Computed values

Crystal  Space group  Case  Method  Remark  Quadrupole coupling constant (QCC) eQV_zz/h for sulfur-33 [MHz]
MgO  Fm-3m, #225  S_O, charge +3, spin 1/2, about C1 symmetry, nucleus: S with 1 O at 1.69 Å and 6 Mg at 2.20 to 2.74 Å, part of the defect and with the most spin  DD-PBE0 on HSE06 geometries  this charge is never the stable one; the sign means little, as η is near 1  -50.3